Computed values

Calculations on monoclinic ScBiSb2Se2Te4 (Pm, No. 6) (+1.5% (010) biaxial strain, out-of-plane dimension fixed) with PET-MAD-S 1.6+D3(BJ) (machine-learned potential) yield a lowest zone-centre optic mode frequency (negative when imaginary) of 35.68 cm⁻¹.
Calculations on monoclinic strontium yttrium silver sulfide Sr2YAgS4 (P2/m, No. 10) with SevenNet-l3i5 (machine-learned potential) yield a bulk modulus B0 of 58 GPa.
Calculations on anhydrite (CaSO4) (Cmcm, No. 63) (+0.8% strain applied along the [100] axis) with hybrid DFT (HSE06) yield a calculated E_gap of 8.07 eV.
Calculations on monoclinic Cs2WO2S2 (C2/c, No. 15) with DFT (r2SCAN) yield a unit-cell edge length a of 12.02 Å, a b-axis length of 7.741 Å, a density ρ of 4.417 g/cc, an average nearest-neighbor distance of 2.268 Å, a ∠(a, c) of the conventional cell of 120.4 deg and a distance from tungsten to the closest atom in its first coordination shell of 1.759 Å.
With DFT (r2SCAN), we obtain for NaCaCoH6 (F-43m) a cell volume per atom of 9.3 A^3/atom.
Calculations on Al3Ni2 (Immm) with PET-OMat-S (machine-learned potential) (remark: without LO-TO splitting) yield a top zone-centre optical mode of 368 cm⁻¹.
Calculations on tetragonal LaScCu2O2Te2 (P4mm, No. 99) (lattice parameters set to YScCu2O2Te2 values) with DFT-PBEsol (remark: without LO-TO splitting) yield a top zone-centre optical mode of 481 cm⁻¹.
With DFT (r2SCAN), we obtain for tetragonal In-Ga-Sn compound InGa2Sn (P4/mmm, No. 123) a DOS within ~0.2 eV of EF of 0.422 states/eV per atom.